r²SCAN predicts that titanium(IV) oxide-II in Pbcn, No. 60 has a hole mass (harmonic mean over directions) of 1.508 m_e. Experimentally, TiO2 (anatase, I41/amd) has a hole mass of 0.8 m_e.
SCAN predicts that ordered Ta1.5Nb0.5O5 in Pmm2, No. 25 (uniaxial [001] strain of +4.5%) has a hole mass (harmonic mean over directions) of 1.864 m_e.
PBE+D4 gives Ga2BP3 in Imm2, No. 44 (at a pressure of 10 GPa) a hole mass (harmonic mean over directions) of 0.250 m_e.
PBEsol gives Y2Sc2Al3N7 in R-3m, No. 166 (remark: doubtful: the gap is so narrow that the bands may be inverted) a hole mass (harmonic mean over directions) of 0.404 m_e.